triclinic GeLiTe<sub>2</sub> (011) surface (space group P-1)
functional: r2SCAN
γ<sub>surf</sub>: 0.15 J m-2

hexagonal BeHfSi (space group P6<sub>3</sub>/mmc)
functional: r2SCAN
V/N: 14.0 Å³ per atom

orthorhombic S<sub>6</sub>SiW<sub>2</sub> (space group Aem2)
functional: r2SCAN+rVV10
shear modulus G: 20 GPa
Young's modulus: 49 GPa

Rb2RuAs2 (space group Ibam)
functional: r2SCAN
density ρ: 4.39 g/cm³
E<sub>hull</sub> (compound itself excluded from the hull): 79 meV atom⁻¹
cohesive energy per atom: 3.13 eV atom⁻¹
density of states at the Fermi level: 0.37 per eV per atom

tetragonal OSc<sub>2</sub> (space group I4<sub>1</sub>/amd)
functional: r2SCAN with the coupling to phonons
Sommerfeld coefficient γ (r2SCAN, SOC-corrected where applicable): 3.32 mJ/(mol K²)

tetragonal ordered InAs<sub>0.5</sub>P<sub>0.5</sub> (space group P-4m2)
functional: AMSET without the carriers' screening of phonons (r2SCAN's bands fitted to HSE06's, with spin-orbit coupling)
μ<sub>e</sub> (AMSET, 600 K): 1358 cm2/V·s
n-type PF_max at 600 K calculated with AMSET: 8.9 μW/(cm K²)
S (AMSET, n<sub>e</sub> = 10¹⁹ cm⁻³, T = 600 K): -88 uV/K
peak n-type ZT at 600 K with an assumed lattice thermal conductivity: 0.41
electron mobility μ<sub>e</sub> at 600 K along the second-highest-mobility axis (AMSET): 1363 cm2/V·s
electron POP scattering rate at 600 K (undoped crystal): 17.3 per ps

tetragonal AlGaNiO<sub>4</sub> (space group P4<sub>1</sub>22)
functional: r2SCAN+U+rVV10
remark: without scattering by spins
κ<sub>ph</sub>,a (300 K, r2SCAN+U BTE): 40.02 W/m-K
r2SCAN+U phonon thermal conductivity in the b direction at 300 K from the Boltzmann transport equation: 40.02 W/m-K
lattice thermal conductivity along the c axis at 300 K (BTE, r2SCAN+U): 41.74 W/m-K
average lattice thermal conductivity of the isotopically pure crystal at 300 K (BTE, r2SCAN+U): 41.36 W/m-K
lattice thermal conductivity along the most conductive direction at 300 K (BTE, r2SCAN+U): 41.74 W/m-K

monoclinic Ba<sub>4</sub>C<sub>3</sub>Ca<sub>2</sub>N<sub>6</sub>O<sub>9</sub>Si<sub>3</sub> (space group C2/c)
functional: PBE0
computed lowest direct bandgap: 5.57 eV
computed band-gap energy (incl. SOC): 5.45 eV
density ρ: 3.59 g/cm³
E<sub>hull</sub> (compound itself excluded from the hull): 24 meV atom⁻¹

δ-Al<sub>3</sub>FeSi<sub>2</sub> (space group Pbcn), gap: HSE06
functional: an index that was given by hand
remark: with an index that was given by hand
mask-induced best-focus difference between two pitches: 6.1 nm
thickness for OD 3 at 193 nm: 46 nm
photomask dense-line image contrast: 94.9 %
film refractive index at 193 nm: 2.00
extinction coefficient κ of the film at a wavelength of 193 nm: 2.30

orthorhombic CsI<sub>5</sub>Sn<sub>2</sub> (space group Cmmm)
functional: r2SCAN+rVV10
wavenumber of the softest optical phonon: -35 1/cm
top of the phonon spectrum at Γ with the LO–TO correction applied: 141 1/cm

monoclinic CaO<sub>7</sub>Ti<sub>3</sub> (space group C2/c)
functional: r2SCANh, of the electrons alone, at long wavelengths
refractive index (RI): 2.282
birefringence: 0.069

Ti5ZnB4N (space group Pmmm)
functional: r2SCAN
formation energy: -1.05 eV atom⁻¹

Rb4B6Sb11 (space group F23)
functional: HSE06
formation energy: -0.20 eV atom⁻¹

ZnIn (space group P63/mmc)
functional: r2SCAN+rVV10
magnetic moment: 0.00 Bohr magnetons per atom

rhombohedral AgLa<sub>3</sub> (10-11) surface (space group R-3c)
functional: r2SCAN+rVV10
remark: perhaps lowered by a distortion
γ<sub>surf</sub>: 0.91 J m-2

orthorhombic AsCdSb (space group I2<sub>1</sub>2<sub>1</sub>2<sub>1</sub>), temperature: 600, bands: hse06, carriers: holes, doping: 19
functional: AMSET without the carriers' screening of phonons (r2SCAN's bands fitted to HSE06's, with spin-orbit coupling)
hole mobility at 600 K (AMSET): 85 cm2/V·s
second-best-axis μ<sub>p</sub> at 600 K computed with AMSET: 114 cm2/V·s
fraction of hole scattering due to polar phonons in the pure crystal at 600 K: 98 %
polar optical phonon scattering rate of holes in the pure crystal at 600 K: 64.7 per ps
hole drift mobility μ computed using AMSET at a carrier density of 10¹⁹ cm⁻³ and 600 K: 72 cm2/V·s
p-type conductivity at p = 10¹⁹ cm⁻³ and 600 K (AMSET): 115 S/cm

orthorhombic Br<sub>2</sub>HfO (space group Imm2)
functional: r2SCAN
magnetic moment: 0.00 Bohr magnetons per atom

monoclinic Cu<sub>2</sub>O<sub>11</sub>Pa<sub>4</sub> (space group C2/c)
functional: r2SCAN+U
formation energy: -3.30 eV atom⁻¹

Ga2Se5 (space group C2), bands: hse06, direction: fastest, kelvin: 300, field: 100, length: 50
functional: ensemble Monte Carlo (on r2SCAN's valleys corrected by HSE06)
average electron transit velocity for the first 50 nm traveled in a 100 kV/cm field: 0.74 10⁷ cm/s
longitudinal electron mobility (∥ E, Monte Carlo): 98 cm2/V·s

cubic Po<sub>4</sub>SrTe<sub>3</sub> (space group Pm-3m)
functional: PBEsol
magnetic moment: 0.00 Bohr magnetons per atom

rhombohedral LiNi<sub>12</sub>O<sub>13</sub> (space group R-3m)
functional: r2SCAN
magnetic moment: 0.00 Bohr magnetons per atom

monoclinic Mg<sub>8</sub>Mn<sub>2</sub>Ni<sub>3</sub>O<sub>13</sub> (311) surface (space group Cm)
functional: r2SCAN+U
γ<sub>surf</sub>: 1.02 J m-2

rhombohedral BiMgO<sub>3</sub> (space group R3)
functional: r2SCANh
formation energy: -1.79 eV atom⁻¹

ZnBeS2 (space group P-4m2), temperature: 300
functional: HSE06
κ<sub>L</sub> along c at 300 K (HSE06, phonon BTE): 21.12 W/m-K